Calculated properties

## orthorhombic As2 Mn1 Rh1 in Pmn2₁, No. 31
DFT (r2SCAN) results
volume: 16 Å³ per atom

## TiSnO3 in I4/m
r2SCAN+rVV10 shifted to the HSE06 gap results
calculated onset above band gap: 0.80 eV
onset of direct absorption at 10 per μm: 3.49 eV
direct absorption at 589 nm: 0.00 per μm
efficiency of an ideal solar cell 0.5 μm thick by direct absorption: 12.1 %

## orthorhombic F19 Fe10 O1 in Amm2, No. 38
r2SCAN+U shifted to the HSE06 gap results
refractive index at long wavelengths: 1.61
electronic permittivity: 2.61
refractive index at 589 nm: 1.66
birefringence at long wavelengths: 0.065
birefringence at 589 nm: 0.100
onset of direct absorption at 1 per μm: 2.65 eV

## monoclinic B4 Ni1 O10 Y2 in P2₁/c, No. 14
r2SCAN+U results
shear modulus: 126 GPa
Young's modulus: 314 GPa
Poisson ratio: 0.25
density: 4.77 g/cm³
hydrostatic bulk modulus: 208 GPa
universal anisotropy index: 0.05